Simulation summary

According to r2SCAN, HfWSi2C4 in P3m1 (P3m1 order with 30% unlike pairs) has a D(E) averaged from about 0.4 eV below to about 0.4 eV above EF of 0.298 states/eV per atom and a relative energy taking the P3m1 atomic ordering with 20% unlike-species pairs as zero of 26.96 meV per atom.
According to r2SCAN, WCrNi6 in Pmm2 (+2% uniaxial strain along [010], other dimensions held) has a D(E) averaged from about 0.4 eV below to about 0.4 eV above EF of 0.869 states/eV per atom and a max. atomic spin moment ms of 2.736 μB.
According to r2SCAN, Pt₅Au in P4/mmm has a D(E) averaged from about 0.2 eV below to about 0.2 eV above EF of 1.386 states/eV per atom, a G_Hill of 48.86 GPa, a Young's modulus (Voigt–Reuss–Hill average) of 137.4 GPa, a C11 of 334.5 GPa, a C12 of 194.9 GPa and a C13 of 214.0 GPa.
According to vdW-DF-cx, ordered Si₀.₅Sn₀.₅ in P6₃mc has an average volume per atom of 28 A^3/atom.
According to r²SCAN+D3(BJ), As2S3 in P-1 has a directional harmonic mean hole mass ⟨1/mh*⟩⁻¹ of 1.336 m0.
According to HSE06, YLuCr₂O₈ in I4̄m2 (ferromagnetic configuration) has a net spin moment of 0.2 μ_B/atom.
According to SevenNet-l3i5 (machine-learned potential), Ni₅PbSi in P4/mmm has a C44 of 41.96 GPa, a Poisson's ratio (Hill) of 0.377, a polycrystalline longitudinal sound velocity of 4.494 km/s, an isotropic aggregate VS of 1.995 km/s and a Debye temperature derived from elastic moduli of 283.5 K.
According to optB88-vdW, LaNiSb₂ in P4/nmm has a D(E) averaged from about 0.2 eV below to about 0.2 eV above EF of 0.635 states/eV per atom.
According to HSE12, Cs₂NaLi₂Br₅ in P1 (+1.5% [100] uniaxial strain) (remark: doubtful: the cell's symmetry or starting geometry may have kept it from a lower structure) has a calculated minimum vertical band gap of 5.746 eV.
At the r2SCAN level, In₂SbAsS₆Se₂ in P1 shows an average volume per atom of 29 A^3/atom.
At the rVV10 level, Ta₅Ru in Cmmm shows a D(E) averaged from about 0.2 eV below to about 0.2 eV above EF of 0.818 states/eV per atom.
At the MS2 level, BaAl2O4 in P6322 shows a CBM effective mass of 0.45 m0.